According to r2SCAN, orthorhombic Sr$_4$BiSbO (Cmcm) has a calculated bandgap energy of 1.28 eV.
According to HSE06, the (100) surface of Tc2P3 (C2/m) (20.4 Å film) has a calculated bandgap energy of 0.00 eV.
According to PBEsol, a (001) slab of orthorhombic NbRuP (Pnma) (14.3 Å thick film) has a calculated bandgap energy of 0.00 eV.
At the HISS level, orthorhombic FeCo$_3$Ni$_{12}$ (Amm2) shows a calculated bandgap energy of 0.00 eV.